Computed values

Q: What does RPBE on rescaled r²SCAN geometries give for the defect pair of ruthenium and off-center fluorine, each replacing one aluminum atom, in Al (Fm-3m, cubic) (108-site supercell, 3.37 Å apart, on lattice sites 3.99 Å apart, sharing 2 host neighbours, F beside 3 Al) (remark: the same calculation in r2SCAN missed its lab check on indium's pairs in Cu and Ag; takes r2SCAN's k-mesh correction, which is too large for this functional; may include binding to the vacancy beside F; may not be converged with the k-mesh)?
A: The binding energy of the complex (positive if association is favoured) is 0.186 eV.

Q: What does HSE06+rVV10 on r²SCAN+rVV10 geometries give for one Ni atom on a freestanding ML h-BN membrane with a single B-site vacancy (V_B) (remark: the same calculation in r2SCAN+rVV10 missed its lab check)?
A: The binding strength at the deepest site, measured from the isolated atom (positive if bound) is 7.56 eV, the transition-state energy relative to the isolated atom, for passage through the sheet is -6.71 eV, the ΔE at the most stable site, relative to an adatom on the defect-free sheet is -7.33 eV and the ETS for penetration vs. adatom on the pristine sheet is -6.48 eV.

Task: estimate the HSE06+rVV10 on r²SCAN+rVV10 geometries result for Ta single atom + V_S(top) in free-standing 1H-MoS2 monolayer (remark: the same calculation in r2SCAN+rVV10 missed its lab check; a lower state that displaces an atom of the sheet isn't counted).
Answer: binding strength at the deepest site, measured from the isolated atom (positive if bound) 6.46 eV and ΔE at the most stable site, relative to an adatom on the defect-free sheet -3.54 eV

Q: What does RPBE on rescaled r²SCAN geometries give for a pair of substitutional magnesium (replacing copper) and interstitial boron atoms in Cu (Fm-3m, cubic) (108-site supercell, 4.07 Å apart, sharing 1 host neighbour, B beside 6 Cu) (remark: not checked against measurements; the lone B has another site of nearly the same energy; may not be converged with the k-mesh)?
A: The binding energy of the complex (positive if association is favoured) is 0.009 eV.

Q: What does RPBE on r²SCAN+rVV10 geometries give for one Al atom on free-standing monolayer h-BN with a single B vacancy (remark: the same calculation in r2SCAN+rVV10 missed its lab check)?
A: The binding strength at the deepest site, measured from the isolated atom (positive if bound) is 10.17 eV, the transition-state energy relative to the isolated atom, for passage through the sheet is -9.62 eV, the ΔE at the most stable site, relative to an adatom on the defect-free sheet is -10.21 eV and the ETS for penetration vs. adatom on the pristine sheet is -9.66 eV.

Task: estimate the r²SCAN+rVV10 on rev-vdW-DF2 geometries result for Fe single atom + V_S(top) in free-standing 1H-NbS2 monolayer (remark: this method missed its lab check; noisy, as this method makes the sheet falsely magnetic).
Answer: binding strength at the deepest site, measured from the isolated atom (positive if bound) 4.21 eV, transition-state energy relative to the isolated atom, for passage through the sheet -1.90 eV, ΔE at the most stable site, relative to an adatom on the defect-free sheet 0.11 eV and ETS for penetration vs. adatom on the pristine sheet 2.42 eV

Task: estimate the rev-vdW-DF2 on r²SCAN+rVV10 geometries result for one ruthenium atom on an unsupported, defect-free monolayer of GaSe (remark: the same calculation in r2SCAN+rVV10 missed its lab check).
Answer: binding strength at the deepest site, measured from the isolated atom (positive if bound) 5.44 eV and transition-state energy relative to the isolated atom, for passage through the sheet -1.67 eV

Task: estimate the rev-vdW-DF2 on r²SCAN+rVV10 geometries result for one Sn atom on free-standing pristine monolayer 1T-HfS2 (remark: the same calculation in r2SCAN+rVV10 missed its lab check; may not be converged).
Answer: binding strength at the deepest site, measured from the isolated atom (positive if bound) 2.25 eV and transition-state energy relative to the isolated atom, for passage through the sheet 1.95 eV

Task: estimate the rev-vdW-DF2 on r²SCAN+rVV10 geometries result for one Na atom on free-standing graphene with a single C vacancy, at 2% biaxial tension (remark: the same calculation in r2SCAN+rVV10 missed its lab check).
Answer: binding strength at the deepest site, measured from the isolated atom (positive if bound) 2.00 eV

Task: estimate the RPBE on r²SCAN+rVV10 geometries result for a single Cr atom on free-standing graphene with a three-atom vacancy (remark: the same calculation in r2SCAN+rVV10 missed its lab check).
Answer: binding strength at the deepest site, measured from the isolated atom (positive if bound) 5.04 eV and ΔE at the most stable site, relative to an adatom on the defect-free sheet -5.09 eV

Q: What does r²SCAN+rVV10 give for single Y adatom on a free-standing pristine 1T-SnS2 monolayer (remark: this method missed its lab check; may not be converged)?
A: The binding strength at the deepest site, measured from the isolated atom (positive if bound) is 7.77 eV and the lowest-energy-site energy with respect to bulk yttrium is -3.43 eV.

Q: What does RPBE on r²SCAN+rVV10 geometries give for one Cu atom on a freestanding ML h-BN membrane with a single B-site vacancy (V_B) (remark: the same calculation in r2SCAN+rVV10 missed its lab check)?
A: The binding strength at the deepest site, measured from the isolated atom (positive if bound) is 5.50 eV, the transition-state energy relative to the isolated atom, for passage through the sheet is -4.93 eV, the ΔE at the most stable site, relative to an adatom on the defect-free sheet is -5.62 eV and the ETS for penetration vs. adatom on the pristine sheet is -5.04 eV.

Q: What does rev-vdW-DF2 on r²SCAN+rVV10 geometries give for single Zr atom on free-standing graphene with a C monovacancy (remark: the same calculation in r2SCAN+rVV10 missed its lab check)?
A: The binding strength at the deepest site, measured from the isolated atom (positive if bound) is 8.71 eV, the transition-state energy relative to the isolated atom, for passage through the sheet is -3.69 eV, the ΔE at the most stable site, relative to an adatom on the defect-free sheet is -6.56 eV and the ETS for penetration vs. adatom on the pristine sheet is -1.54 eV.

Task: estimate the rev-vdW-DF2 on r²SCAN+rVV10 geometries result for single Pd atom on freestanding graphene with a H-terminated four-atom hole (one C and its three neighbours), one H on each of 6 rim atoms (remark: the same calculation in r2SCAN+rVV10 missed its lab check).
Answer: binding strength at the deepest site, measured from the isolated atom (positive if bound) 2.19 eV, transition-state energy relative to the isolated atom, for passage through the sheet -1.70 eV, ΔE at the most stable site, relative to an adatom on the defect-free sheet -0.88 eV and ETS for penetration vs. adatom on the pristine sheet -0.40 eV

Task: estimate the RPBE on r²SCAN+rVV10 geometries result for single Au atom on freestanding graphene with a H-terminated four-atom hole (one C and its three neighbours), one H on each of 6 rim atoms (remark: the same calculation in r2SCAN+rVV10 missed its lab check).
Answer: binding strength at the deepest site, measured from the isolated atom (positive if bound) 0.81 eV and ΔE at the most stable site, relative to an adatom on the defect-free sheet -1.02 eV

Q: What does rev-vdW-DF2 on r²SCAN+rVV10 geometries give for 1T-HfS2 monolayer, free-standing, with adjacent upper-face and lower-face S vacancies at minimum separation and one Pd atom (remark: the same calculation in r2SCAN+rVV10 missed its lab check)?
A: The binding strength at the deepest site, measured from the isolated atom (positive if bound) is 4.98 eV, the transition-state energy relative to the isolated atom, for passage through the sheet is -3.67 eV, the ΔE at the most stable site, relative to an adatom on the defect-free sheet is -1.57 eV and the ETS for penetration vs. adatom on the pristine sheet is -0.26 eV.